Calculated properties

Formula & Case & Theory & Average polar anion displacement relative to the fluorite structure [Å] \\
\hline
polar o-Hf$_{0.5}$Zr$_{0.5}$O$_2$ co-doped on the cation sublattice with Y (6.25%) and Ta (6.25%) & (001) film at +2% biaxial strain, one quasi-random Hf14Zr14Y2Ta2O64 cell & r2SCAN+rVV10 & 0.258 \\
Pca21 Y:HfO$_2$ (6.25% Y on the cation sublattice, 1.56% compensating V_O on the O sublattice, dopants filling adjacent (001) cation planes in sequence) & stress-free, Hf30Y2O63 cell & r2SCAN+rVV10 & 0.277 \\